Simulation summary

ScIn3O6 (#148) (keeping the Y3ScO6 lattice) was studied in DFT (r2SCAN), where its static εr equals 18.2. indium phosphate (#216) was studied in DFT (LDA), where its static εr equals 3.9. BiY2SbSe6 (#6) was studied in DFT (PBEsol) (remark: doubtful), where its static εr equals 31.0. Within DFT (PBEsol), CaO3 (#41) is found to have a static εr of 9.6. Within DFT (r2SCAN), ZrCdCs2O4 (#82) is found to have a static εr of 11.9. Within DFT (PBEsol), La2RbCsO4 (#187) ((0001) in-plane biaxial strain of +3%) is found to have a static εr of 24.9. Within DFT (r2SCAN), Ge6S2Te3Se (#8) (remark: doubtful: it relaxed to a cell whose proportions differ from the given one's by over 8%) is found to have a static εr of 51.2. TaRbSCl4 (#5) was studied in DFT (r2SCAN), where its static εr equals 6.4.